Computed values

When the (001) surface of CdI [C2/m] is calculated with r²SCAN+D4, the ionisation energy is 5.70 eV.
We ran r2SCAN meta-GGA on Sr2AuO2I [R-3m, #166] and found that its V/N is 24.9 Å³/atom.
When BaMo2P2 [I4/mmm, #139] is calculated with DFT (PBE), the ρ is 6.18 g/cc, the decomposition energy (negative if stable) is 43 meV per atom, the cohesion energy is 4.97 eV/atom and the D(E_F) is 0.65 per eV per atom.
We ran r2SCAN meta-GGA on LaMgAl4 [F-43m, #216] and found that its E_f is -0.21 eV/atom.